DFT results

Within DFT (r2SCAN), Ca2NiN2 [I4/mmm] is found to have a B$_0$ of 93 GPa.

Within DFT (r2SCAN), perovskite calcium zirconium sulfide [Pnma, no. 62] is found to have a B$_0$ of 75 GPa.

SrRu$_2$B$_2$ [Fddd, no. 70] was studied in DFT (r2SCAN), where its B$_0$ equals 153 GPa.

LiNiCuAl [F$\bar{4}$3m, no. 216] was studied in DFT (r2SCAN), where its B$_0$ equals 114 GPa.

Within DFT (r2SCAN), LuMgPb [P$\bar{6}$2m, no. 189] (non-spin-polarized) is found to have a B$_0$ of 58 GPa.

VO(PO4) [P4/nmm] was studied in r2SCAN+rVV10, where its B$_0$ equals 78 GPa.

W2CrReB4 [Pmm2] (no spin) was studied in DFT (r2SCAN), where its B$_0$ equals 352 GPa.

Within DFT (r2SCAN), LaBC5 [Amm2] is found to have a B$_0$ of 175 GPa.

Within DFT (r2SCAN), CaGaSi [P6$_3$/mmc, no. 194] is found to have a B$_0$ of 59 GPa.

Within DFT (r2SCAN), V$_6$Ge$_2$C [C2/m, no. 12] is found to have a B$_0$ of 201 GPa.

V3Re3Os2B4 [Pm] was studied in DFT (r2SCAN), where its B$_0$ equals 349 GPa.

Within DFT (r2SCAN), ThRu$_3$B$_2$ [P6/mmm, no. 191] (non-spin-polarized) is found to have a B$_0$ of 243 GPa.

Sm5Ru2 [C2/c] was studied in DFT-PBE, where its B$_0$ equals 57 GPa.

Ni$_3$Pt$_5$Al$_8$ [Pm$\bar{3}$m, no. 221] was studied in DFT-PBE, where its B$_0$ equals 176 GPa.

TlScHfS4 [Cmc21] was studied in r2SCAN+rVV10, where its B$_0$ equals 66 GPa.

Re$_7$Os$_2$B$_3$ [P$\bar{6}$m2, no. 187] was studied in DFT (r2SCAN), where its B$_0$ equals 386 GPa.